Simulation summary

According to r2SCAN, an O atom (bonded to 2 In and 1 Ga; 3.07 Å from the defect) at an O vacancy holding one H (charge -1; as H on metal; the missing O was bonded to 3 In and 1 Ga; nearest metals Ga at 1.5 Å, Zn at 1.9 Å, Ga at 2.2 Å, Zn at 3.2 Å and Ga at 3.3 Å) in glassy InGaZnO₄ (remark: not checked against measurements; a learned potential made the glass; metals trap two of the electrons, and in HSE06 such forms are almost never as stable as charge +1; without the cell's charged background, about 0.2 eV higher per unit of positive charge; with the core hole its sign may differ) has a ΔE_B(O 1s, initial state) with respect to the pristine-film O average of -0.80 eV and an initial-state ΔBE(O 1s) vs. the same atom without the defect of -0.22 eV.
According to r2SCAN, an O atom (bonded to 1 In and 2 Ga; 3.80 Å from the defect) at interstitial H (charge +1; as a hydroxyl; nearest metals Zn at 2.4 Å, Zn at 2.6 Å, In at 2.7 Å, In at 2.7 Å and In at 2.8 Å) in amorphous multicomponent oxide with In, Ga and Zn cations in a mole ratio of 2:2:1 (remark: not checked against measurements; a learned potential made the glass; without the cell's charged background, about 0.2 eV higher per unit of positive charge; with the core hole its sign may differ) has a ΔE_B(O 1s, initial state) with respect to the pristine-film O average of -0.08 eV and an initial-state ΔBE(O 1s) vs. the same atom without the defect of 0.34 eV.
According to r2SCAN, an O atom (bonded to 2 In and 1 Ga; 3.56 Å from the defect) at interstitial H (charge -1; as H on metal; nearest metals In at 1.7 Å, In at 2.0 Å, Ga at 2.6 Å, Ga at 2.7 Å and Ga at 3.5 Å) in amorphous multicomponent oxide with In, Ga and Zn cations in a mole ratio of 3:2:1 (remark: not checked against measurements; a learned potential made the glass; usually not the lowest form at this charge; without the cell's charged background, about 0.2 eV higher per unit of positive charge; with the core hole its sign may differ) has a ΔE_B(O 1s, initial state) with respect to the pristine-film O average of 0.05 eV and an initial-state ΔBE(O 1s) vs. the same atom without the defect of -0.01 eV.
At the r2SCAN level, an O atom (bonded to 3 In; 3.04 Å from the defect) at an O vacancy (charge 0; the missing O was bonded to 1 In, 1 Ga and 1 Zn; nearest metals Ga at 1.5 Å, Zn at 1.6 Å, In at 2.1 Å, In at 3.2 Å and In at 3.4 Å) in amorphous multicomponent oxide with In, Ga and Zn cations in a mole ratio of 4:2:3 (remark: not checked against measurements; a learned potential made the glass; with the core hole its sign may differ) shows a ΔE_B(O 1s, initial state) with respect to the pristine-film O average of -0.19 eV and an initial-state ΔBE(O 1s) vs. the same atom without the defect of 0.18 eV.